fluorinated monoclinic HfO2(-111), with 18.3 F per nm², after adding 3.1 HF per nm², one impact of a neutral 25 eV Ar atom, normal incidence, impact parameter 1.60 Å to F (2.5 Å below the top) and 0.76 Å to another F (3.6 Å below the top), slab at 0 K, depths below the host's highest atom, negative above it
functional: r2SCAN molecular dynamics
remark: the total energy wasn't well conserved; one trajectory, not a mean
projectile kinetic energy Ek at time 36.8 fs: 22.53 eV
projectile kinetic energy Ek at time 43 fs: 17.24 eV
projectile kinetic energy Ek at time 48.4 fs: 8.91 eV
projectile kinetic energy Ek at time 88.4 fs: 2.50 eV
projectile kinetic energy Ek at time 185.9 fs: 1.70 eV
projectile kinetic energy Ek at time 286.4 fs: 2.10 eV

low-cristobalite SiO2(101) with 4.9 single silanol groups per square nanometre, reaction O-Mn(iPr-amd)* + H2O → O-Mn(OH)* + HiPr-amd (co-reactant's ligand exchange; following O-H* + Mn(iPr-amd)2 → O-Mn(iPr-amd)* + HiPr-amd; the grafted Mn is bonded to one O and one OH of the surface; iPr-amd = N,N'-diisopropylacetamidinato), 1.63 nm² surface cell
functional: RPBE//r2SCAN+rVV10
remark: r2SCAN+rVV10 missed its lab check on barriers; a higher saddle may lie on the way; a lower path may exist; the saddle may be that of another motion
Ea (relative to the adsorbed state): 0.33 eV
transition state energy with respect to the isolated reactants: -0.01 eV
activation energy of the reverse reaction starting from the adsorbed products: 0.70 eV
overall energy barrier including desorption (largest rise from any state to a later one): 0.52 eV